Computed values

At the mBJ level, Sc3Al2InN6 [Pmm2] shows a harmonic mean of the directional hole effective masses of 0.529 m_e. At the LDA level, GaBN2 [P-62m] (at 0.5 GPa) shows a harmonic mean of the directional hole effective masses of 1.094 m_e. According to AM05, In₂AlBN₄ [#8] (cell parameters taken from Ga₂AlBN₄) has a harmonic mean of the directional hole effective masses of 1.138 m_e. According to SCAN, PbCdSSe [#156] (+0.5% axial strain in the [112̄0] direction) has a harmonic mean of the directional hole effective masses of 0.517 m_e. At the PBEsol level, BeCdSeS [Pmm2] shows a harmonic mean of the directional hole effective masses of 0.339 m_e. At the AM05 level, YSc₂InN₄ [#25] shows a harmonic mean of the directional hole effective masses of 0.356 m_e. At the TPSS level, BaPbSn2O6 [P4/mmm] (at 5 GPa) (remark: doubtful) shows a harmonic mean of the directional hole effective masses of 1.367 m_e. According to PBE, HfZr₃O₈ [#115] (remark: doubtful) has a harmonic mean of the directional hole effective masses of 1.311 m_e. According to PBEsol, BaCaHf₂O₆ [#123] (remark: doubtful) has a harmonic mean of the directional hole effective masses of 1.272 m_e. At the MS2 level, SnGeSe₄ [#82] ((001)-plane biaxial strain: +0.75%) shows a harmonic mean of the directional hole effective masses of 0.533 m_e, a ΔE vs. the undeformed cell of 0.053 meV/atom and an average in-plane stress (tensile positive) of 0.067 GPa. According to LDA, InAgTi₂O₆ [#121] has a harmonic mean of the directional hole effective masses of 2.078 m_e. According to GFN1-xTB (tight binding), GeSi₂N₄ [#9] (remark: doubtful) has a harmonic mean of the directional hole effective masses of 2.780 m_e. Experiment gives unstrained CrSi2 (C40, P6222) a hole mass of 3.2 m_e (density-of-states). At the r2SCAN level, chromium disilicide (CrSi₂) [#181] (+2.4% axial strain in the [0001] direction) shows a harmonic mean of the directional hole effective masses of 1.219 m_e, a ΔE vs. the undeformed cell of 7.914 meV/atom and an axial stress under uniaxial loading (tensile positive) of 8.865 GPa. According to LAK, InAlO₃ [#140] (remark: doubtful) has a harmonic mean of the directional hole effective masses of 2.227 m_e. According to rVV10, GeSc₂Sb₂Te₇ [#156] has a harmonic mean of the directional hole effective masses of 0.340 m_e, a Hill shear modulus of 22.15 GPa, an E_VRH of 55.45 GPa, an elastic stiffness constant C11 of 72.10 GPa and an elastic stiffness constant C12 of 21.47 GPa. At the LDA level, Pb₂ZrSnO₆ [#25] shows a harmonic mean of the directional hole effective masses of 0.610 m_e.